Calculated properties

amorphous Al2O3 with 7.2 OH/nm², reaction O-H* + SiMe3(NMe2) → O-SiMe3* + HNMe2 (SiMe3(NMe2) = (dimethylamino)trimethylsilane), 1.11 nm² cell; r2SCAN+rVV10 (remark: one patch of a glass that a learned potential made; the slab has a lower form); length of the new Si-O bond in the product: 1.68 Å
free-standing Hf0.5Zr0.5O2 slab (parent phase: antipolar orthorhombic Pbca, orientation: (001), cation layers: 6), indexed on a 10.0 × 5.2 × 5.1 Å cell, Hf and Zr in alternate planes, bare; r2SCAN+rVV10 (remark: this method missed its lab check); (d_1,2 − d_bulk)/d_bulk for cation planes numbered from the surface (mean over both sides of the slab): -1.6 %; (d_2,3 − d_bulk)/d_bulk for cation planes numbered from the surface (mean over both sides of the slab): 0.1 %; (d_3,4 − d_bulk)/d_bulk for cation planes numbered from the surface (mean over both sides of the slab): -0.1 %
asymmetric 52.2° grain boundary (3 -4 0)/(2 -11 10) (Σ75) in CsCl-type IrAl; r²SCAN; excess volume per area, ΔV/A: 0.53 Å; closest Al-Al approach: 2.58 Å; shortest Al–Ir interatomic distance: 2.35 Å; closest Ir-Ir approach: 2.68 Å
surface reaction Ta(CH3O)2N(ads) + H(ads) → Ta(CH3O)N(ads) + CH3OH(ads) on N-terminated ε-TaN(10-11); RPBE//rev-vdW-DF2 (remark: this method puts whole depositions too far uphill); ΔrE for separately adsorbed species: 1.68 eV
inward diffusion of H at the Cu(100) surface, 1.7 H atoms/nm², from its most stable site up to 2.15 Å deep to that 2.15 to 4.3 Å deep, no tunneling; RPBE + harmonic transition-state theory on rescaled rev-vdW-DF2 geometries and vibrations; decadic logarithm of the 200 °C rate coefficient in s⁻¹: 10.0; decadic logarithm of the 300 °C rate coefficient in s⁻¹: 10.5; decadic logarithm of the 400 °C rate coefficient in s⁻¹: 10.9
In-Ga-O in the amorphous phase (In:Ga at. ratio 1:2), O atom (bonded to 1 In and 3 Ga; 3.75 Å from the defect) at an O vacancy (charge +2; the missing O was bonded to 1 In and 2 Ga; nearest metals Ga at 2.1 Å, In at 2.1 Å, Ga at 2.2 Å, Ga at 2.6 Å and Ga at 3.4 Å); HSE06 on r2SCAN geometries (remark: such values missed their lab check; a learned potential made the glass; includes a lasting rearrangement of the glass); C_Q (e²qQ/h) of ¹⁷O: -2.42 MHz
4H-SiC in P6_3mc, substitutional chromium impurity at the silicon site, 4H polytype, hexagonal (h) Si site, neutral, 2 unpaired electrons, 1e20 defects/cm³, averaged over directions; PBEsol (partly with r2SCAN force constants) + T-matrix and Boltzmann transport (remark: the same calculation in r2SCAN missed its lab check; leaves out scattering by the defect's spin or reorientation; from a small supercell, whose images affect the defect strongly); lattice contribution to thermal conductivity at 300 K including boundary scattering with Lb = 20 nm: 25.3 W/m·K; lattice contribution to thermal conductivity at 300 K including boundary scattering with Lb = 100 nm: 56.0 W/m·K; lattice contribution to thermal conductivity at 300 K including boundary scattering with Lb = 1000 nm: 114 W/m·K
amorphous-phase InGaZnO4, Zn atom (bonded to 4 O; 3.41 Å from the defect) at an O vacancy holding two H (charge 0; as two H on metals; the missing O was bonded to 2 In, 1 Ga and 1 Zn; nearest metals Ga at 2.1 Å, In at 2.2 Å, Zn at 2.3 Å, In at 2.5 Å and Zn at 3.2 Å); HSE06 on r2SCAN geometries (remark: such values missed their lab check; a learned potential made the glass; the sign means little, as η is near 1); electric quadrupole interaction constant C_Q(⁶⁷Zn): -23.3 MHz